When ZrMnSi [Pnma] (double counting: fixed, kelvin: 600) is calculated with r²SCAN+DMFT at 600 K with a fixed double counting, the proportion of states on the magnetic ions at the poorer edge of the DMFT band gap, defined as 0 if the gap is absent or set by a broad band is 0.00 %.
We ran RPBE on the (01-15) face of rhombohedral intermetallic Fe2Rh2Al [R-3m] and found that its energy of oxygen adsorption with the revised Perdew–Burke–Ernzerhof (RPBE) functional is -0.155 eV.
We ran the study of doping limits (r²SCAN+rVV10, against HSE06's band edges) on tetragonal AgHg2AlTe4 (silver mercury aluminum telluride) [I-42m] and found that its n-type pinning energy below the CBM is 0.13 eV, its p-type doping limit relative to the valence band maximum is 0.31 eV and its max(n-type doping limit below CBM, p-type doping limit above VBM) is 0.31 eV.
When the (010) face of monoclinic Cu2ZnSiSeS3 [Cm] is calculated with the study of adsorption in HSE06 (starting from r²SCAN's structures) (remark: at this coverage), the H adsorption energy (HSE06) is 0.79 eV.
When the (123) face of orthorhombic intermetallic Co5Ga6 [Immm] (spin-unpolarized) is calculated with DFT (PBEsol), the workfunction is 4.85 eV.
When the (100) face of tetragonal Mg2CrIr5B2 (magnesium chromium iridium boride) [P4/mbm] is calculated with r2SCAN meta-GGA, the energy of adsorption of CO (r²SCAN meta-GGA) is -2.817 eV.
When the (110) face of monoclinic Zn2Sn2Sb3As [C2] is calculated with r²SCAN+rVV10 (remark: may be polar), the surface formation energy is 0.73 J/m2.
When the (10-10) face of hexagonal Cu7Ge (copper germanide) [P-6m2] is calculated with RPBE (remark: on the Cu side of (10−10), next to Cu, at a higher saddle than the lowest, with the bond at 1.38 Å), the RPBE transition-state energy for O2 dissociation is -0.179 eV.
When the (001) surface of La4Co3O9 [Pnma] is calculated with r2SCAN meta-GGA, the surface formation energy is 1.04 J/m2.
We ran HSE06 hybrid DFT on orthorhombic Mg2Cd3Se5 (magnesium cadmium selenide) [Cmc21] and found that its cell volume per atom is 27.9 Å3/atom.
When orthorhombic intermetallic CrRh5 [Cmmm] is calculated with r2SCAN meta-GGA, the bulk modulus B0 is 241 GPa.
We ran r²SCAN+rVV10 on orthorhombic intermetallic YPdSn [Pnma] and found that its total magnetic moment per atom is 0.00 μ_B/atom.